Calculated properties

Within r2SCAN meta-GGA, MgAl2SiN4 (Pmn21) (temperature: 300) is found to have a c-axis lattice thermal conductivity at 300 K from the Boltzmann transport equation with r2SCAN of 105.28 W/m-K.

Within r2SCAN meta-GGA, Al1 As1 Se1 Zn1 (Pmn21, No. 31) (temperature: 300) is found to have a c-axis lattice thermal conductivity at 300 K from the Boltzmann transport equation with r2SCAN of 14.88 W/m-K.

Within r²SCAN+rVV10, Al1 Bi1 Cd1 Te1 (Pmn21, No. 31) (temperature: 300) is found to have a c-axis lattice thermal conductivity at 300 K from the Boltzmann transport equation with r2SCAN of 4.06 W/m-K.

Within r2SCAN meta-GGA, Al1 Cu1 Hg2 S4 (I-42m, No. 121) (temperature: 300) is found to have a c-axis lattice thermal conductivity at 300 K from the Boltzmann transport equation with r2SCAN of 0.59 W/m-K.